First-principles data

LuCuO3 (Pnma) | r2SCAN meta-GGA | conduction-band polaron mass 1.6 m0
IrV3O9 (C2/c) | r2SCAN+U | conduction-band polaron mass 3.8 m0
RbGaH2 (Pnma) | r2SCAN meta-GGA | conduction-band polaron mass 0.35 m0
Y2Hf2O5Se2 (I4/mmm) | r2SCAN meta-GGA | conduction-band polaron mass 1.2 m0
titanium(IV) iodate (Ti(IO3)4) (P-1) | r2SCAN meta-GGA | conduction-band polaron mass 1.8 m0
HfSnSi2O7 (C2) | r2SCAN meta-GGA | conduction-band polaron mass 4.3 m0
BiCu3S3 (P212121) | r2SCAN meta-GGA | conduction-band polaron mass 0.86 m0
SrAg2O4 (I41/a) | r2SCAN meta-GGA | conduction-band polaron mass 3.9 m0
chromium dinitride (CrN2) (P-6m2) | r2SCAN meta-GGA | conduction-band polaron mass 1.2 m0
SrBi4Si3O13 (P63) | r2SCAN meta-GGA | conduction-band polaron mass 10 m0
lanthanum dititanate (La2Ti2O7) (P21) | r2SCAN meta-GGA | conduction-band polaron mass 6.2 m0 | dimensionless Fröhlich hole–phonon coupling constant 5.71
CoAsO4 (C2/m) | r2SCAN+U+rVV10 and r2SCAN+U | conduction-band polaron mass 1.9 m0 | polaron mass for holes 8.6 m0